Si in Cmcm by DFT-HSE06 → mean density of states in a window of roughly ±0.2 eV centred on E_F 0.329 states/eV per atom, average v_F 16.73 10⁵ m/s
GaPTe2 in R-3m by DFT-PBEsol → mean atomic volume 23.8 Å³/atom
SnPtMg2 in P4/mmm by vdW-DF3-opt2 → ΔE_f -0.51 eV per atom
Mo5ZrGe2 in P-4m2 by MACE-MPA-0 (machine-learned potential) (remark: without LO-TO splitting) → top zone-centre optical mode 266 cm⁻¹
TiTaCd2 in P4/mmm by HISS → mean atomic volume 18.8 Å³/atom
Cu2In in Fd-3m by DFT-PBEsol → electronic MFP λ_e (T = 300 K) 18.69 nm
Ru4Al3Si in Pmmm by DFT-PBEsol → B_0 233 GPa
SnSi5 in I-4m2, ε_[001] = -1.5%, uniaxial by GFN1-xTB (tight binding) → E_strained − E_unstrained 1.232 meV/atom, σ (uniaxial, tension positive) -1.114 GPa
CuAg2 in P6_3/mmc by DFT-r2SCAN → mean density of states in a window of roughly ±0.2 eV centred on E_F 0.266 states/eV per atom, free-carrier plasma energy averaged over all directions 8.837 eV, intraband plasma frequency ω_p (E ∥ ab) 8.894 eV, c-axis Drude plasma frequency 8.722 eV, orientationally averaged ρλ figure of merit 8.353 10⁻¹⁶ Ω m², product of resistivity and electron mean free path in the ab plane 8.132 10⁻¹⁶ Ω m²
HfTiN2S in I4mm, -0.5% biaxial strain in the (001) plane by GLLB-SC → calculated direct gap E_g,dir 1.951 eV
TlTi2 in I4/mmm by DFT-r2SCAN → lowest zone-center optical phonon frequency (negative if imaginary) 150.5 cm⁻¹
Al3AsSb2 in I-4m2 by DFT-PBEsol → calculated direct gap E_g,dir 0.874 eV
CoPtO2 in R-3m, strained +4.5% in shear between [1-100] and [11-20] by DFT-HSE06 → mean density of states in a window of roughly ±0.2 eV centred on E_F 0.064 states/eV per atom, E_strained − E_unstrained 4.275 meV/atom, shear stress 4.107 GPa
Ag2LaCu in F-43m by rMGGAC → mean density of states in a window of roughly ±0.2 eV centred on E_F 0.663 states/eV per atom, average v_F 4.248 10⁵ m/s
HfSnSe2Te2 in C2/m by optB86b-vdW → mean density of states in a window of roughly ±0.4 eV centred on E_F 0.200 states/eV per atom
ordered Sc0.25Ga0.25Al0.5N in Cmmm, ε_[100] = +1.5%, uniaxial by DFT-PBEsol → mean atomic volume 9.4 Å³/atom
Al4AsS3 in I4/mmm, ε_[001] = +2.4%, uniaxial by DFT-HSE06 → lowest zone-center optical phonon frequency (negative if imaginary) -96.94 cm⁻¹
TiGeO4 in Cmmm by mBEEF → ΔE_f -2.58 eV per atom
GaZnPS in R3m by DFT-r2SCAN → calculated direct gap E_g,dir 2.361 eV
Zn3CaO4 in P-4m2 by TASK → hole effective mass m_h* harmonically averaged over directions 2.003 m_0
TiAgAl5 in P4/mmm by EAM (force field) → Voigt–Reuss–Hill shear modulus 25.96 GPa, E_Hill 70.72 GPa, elastic constant C11 107.8 GPa, elastic constant C12 71.42 GPa, elastic constant C13 74.96 GPa, elastic constant C33 112.5 GPa
ordered Ba0.5Sr0.5TaNO2 in I4mm by DFT-PBEsol → electron effective mass m* 0.46 m_0
Au2SiS3 in Cmc2_1 by DFT-r2SCAN (remark: without LO-TO splitting) → top zone-centre optical mode 540 cm⁻¹
MnSiAl in P42/mmc by DFT-HSE06 (remark: doubtful) → B_0 32 GPa
CuPdScY in F-43m by r²SCAN+D3(BJ)-ATM → mean density of states in a window of roughly ±0.2 eV centred on E_F 0.670 states/eV per atom, average v_F 5.428 10⁵ m/s
Al6CuAg in P4/mmm by MS2 → calculated electronic band gap 0.00 eV
SrBi2HfO6 in R3 by r²SCAN+D3(BJ) → mean atomic volume 15.5 Å³/atom
OsSrCs2O6 in Fm-3m by rSCAN → calculated direct gap E_g,dir 1.408 eV
Ag2CdI4 in I-42m, +2.4% biaxial strain in the (100) plane, other dimensions held by DFT-r2SCAN → lowest zone-center optical phonon frequency (negative if imaginary) 27.86 cm⁻¹, average ε_∞ 4.147, n_∞ (orientational average) 2.036
ordered Si0.5Ge0.5 in R3, at a pressure of 7.5 GPa by DFT-r2SCAN → dilatation ΔV/V -7.675 %
Mn5Si in Cmmm by PBEsol+SOC → mean density of states in a window of roughly ±0.2 eV centred on E_F 1.208 states/eV per atom, largest single-site spin moment (m_max) 2.207 Bohr magnetons, largest single-atom μ_orb (magnitude) 0.007 Bohr magnetons
InRu2Al3 in P4/mmm by DFT-r2SCAN → ΔE_f -0.47 eV per atom